Calculated properties

With RPBE, we obtain for Al diffusion along the coincidence interface of Ru(0001) with Ta-terminated WC-type TaN(0001) (surface cell ratio 16:13, misorientation 13.9°, ε1 = 2.2% and ε2 = 2.2% in TaN) (remark: the same calculation in r2SCAN missed its lab check; an idealized interface) an E_seg relative to the most stable bulk Ru site (negative = bound) of -0.30 eV.

With GGA-PBEsol, we obtain for Zn diffusion along the coincidence interface of Ru(0001) with Si-terminated 3C-SiC(111) (surface cell ratio 4:3, misorientation 30°, ε1 = 1.4% and ε2 = 1.4% in SiC) (remark: the same calculation in r2SCAN missed its lab check; an idealized interface) an E_seg relative to the most stable bulk Ru site (negative = bound) of -0.69 eV.

Calculations on O diffusion along the (21-31) twin boundary in hcp Ru with r²SCAN (remark: this method missed its lab check) yield an E_seg relative to the most stable bulk Ru site (negative = bound) of -2.06 eV.

With r²SCAN, we obtain for Mo diffusion along the coincidence interface of Ru(0001) with β-Si3N4(0001) (surface cell ratio 25:3, misorientation 30°, ε1 = 2.6% and ε2 = 2.6% in Si3N4) (remark: this method missed its lab check; an idealized interface) an E_seg relative to the most stable bulk Ru site (negative = bound) of -0.54 eV.

With GGA-PBEsol, we obtain for C diffusion along the coincidence interface of Ru(0001) with N-terminated wurtzite AlN(000-1) (matched at 4:3 surface cells, rotated by 30°, AlN strained by 0.5% and 0.5%) (remark: the same calculation in r2SCAN missed its lab check; an idealized interface) an E_seg relative to the most stable bulk Ru site (negative = bound) of -0.60 eV.

With GGA-PBEsol, we obtain for Pt diffusion along the coincidence interface of Ru(0001) with Ti-terminated TiN(111) (surface cell ratio 16:13, misorientation 13.9°, ε1 = 0.3% and ε2 = 0.3% in TiN) (remark: the same calculation in r2SCAN missed its lab check; an idealized interface) an E_seg relative to the most stable bulk Ru site (negative = bound) of -0.66 eV.